DFT results

Compound	Symmetry	Case	Method	Result
BaSr	#227	-	r2SCAN-L	density of states within about 0.2 eV of the Fermi level 1.601 states/eV per atom; mean Fermi velocity 2.286 10⁵ m/s
GaSb3Zr2	#115	+3.6% shear deformation between [100] and [001]	r2SCAN-L	density of states within about 0.2 eV of the Fermi level 0.375 states/eV per atom; energy relative to the unstrained cell 4.795 meV/atom; shear stress 1.890 GPa